Calculated properties

r2SCAN with semicore states run on amorphous 1:4:1 indium-gallium-zinc oxide, O atom (bonded to 1 Ga and 2 Zn at 1.78 to 2.02 Å), defect-free, melt-quenched sample 5 (remark: such values missed their lab check; a learned potential made the glass) finished: nuclear quadrupole coupling constant C_Q of ¹⁷O = 5.24 MHz
r2SCAN with semicore states run on amorphous 3:2:1 indium-gallium-zinc oxide, O atom (bonded to 4 In at 2.13 to 2.35 Å), defect-free, melt-quenched sample 4 (remark: such values missed their lab check; a learned potential made the glass) finished: nuclear quadrupole coupling constant C_Q of ¹⁷O = -1.67 MHz
r2SCAN meta-GGA run on a-InGaO (In:Ga = 1:5), O atom (bonded to 3 Ga; 3.98 Å from the defect) at an O vacancy holding one H (charge +1; as H on metal; the missing O was bonded to 3 Ga; nearest metals Ga at 1.7 Å, Ga at 2.1 Å, Ga at 2.2 Å, Ga at 3.4 Å and Ga at 3.6 Å) (remark: such values missed their lab check; a learned potential made the glass; the structure isn't a minimum in HSE06) finished: nuclear quadrupole coupling constant C_Q of ¹⁷O = 6.22 MHz, EFG asymmetry parameter η = 0.37